Mg5IrPt4 (P4/mmm) by DFT (r2SCAN) => plasma frequency 5.09 eV, rms Fermi velocity 7.00 ×10⁵ m/s, resistivity times mean free path 15.2 ×10⁻¹⁶ Ω m², lowest plasma frequency 5.03 eV, highest plasma frequency 5.19 eV, resistivity times mean free path along best axis 13.5 ×10⁻¹⁶ Ω m²
Ge4 Pd1 (P4/nbm, No. 125) by r2SCAN+rVV10 => plasma frequency 6.08 eV, rms Fermi velocity 8.54 ×10⁵ m/s, resistivity times mean free path 12.1 ×10⁻¹⁶ Ω m², lowest plasma frequency 5.82 eV, highest plasma frequency 6.21 eV, resistivity times mean free path along best axis 11.9 ×10⁻¹⁶ Ω m²
As1 Nb1 Zr1 (Pnma, No. 62) by DFT (r2SCAN) => plasma frequency 3.09 eV, rms Fermi velocity 3.78 ×10⁵ m/s, resistivity times mean free path 21.1 ×10⁻¹⁶ Ω m², lowest plasma frequency 2.71 eV, highest plasma frequency 3.28 eV, resistivity times mean free path along best axis 18.4 ×10⁻¹⁶ Ω m²
Ni3 S2 (P-421m, No. 113) by DFT (r2SCAN) => plasma frequency 2.85 eV, rms Fermi velocity 2.48 ×10⁵ m/s, resistivity times mean free path 16.5 ×10⁻¹⁶ Ω m², lowest plasma frequency 2.15 eV, highest plasma frequency 3.89 eV, resistivity times mean free path along best axis 9.07 ×10⁻¹⁶ Ω m²
Fe1 Ge1 Ru1 V1 (F-43m, No. 216) by DFT (r2SCAN) => plasma frequency 2.45 eV, rms Fermi velocity 2.85 ×10⁵ m/s, resistivity times mean free path 25.4 ×10⁻¹⁶ Ω m²
Al4 Ir1 Si2 Y1 (P4/mmm, No. 123) by DFT (r2SCAN) => plasma frequency 3.93 eV, rms Fermi velocity 6.22 ×10⁵ m/s, resistivity times mean free path 21.3 ×10⁻¹⁶ Ω m², lowest plasma frequency 3.21 eV, highest plasma frequency 4.24 eV, resistivity times mean free path along best axis 18.8 ×10⁻¹⁶ Ω m²
TiIr2Al8 (Immm) by DFT (r2SCAN) => plasma frequency 3.32 eV, rms Fermi velocity 4.96 ×10⁵ m/s, resistivity times mean free path 24.0 ×10⁻¹⁶ Ω m², lowest plasma frequency 2.15 eV, highest plasma frequency 4.89 eV, resistivity times mean free path along best axis 12.2 ×10⁻¹⁶ Ω m²
Eu1 Ge2 Ni1 (Cmcm, No. 63) by DFT (r2SCAN) => plasma frequency 2.93 eV, rms Fermi velocity 3.14 ×10⁵ m/s, resistivity times mean free path 19.4 ×10⁻¹⁶ Ω m², lowest plasma frequency 2.44 eV, highest plasma frequency 3.25 eV, resistivity times mean free path along best axis 15.4 ×10⁻¹⁶ Ω m²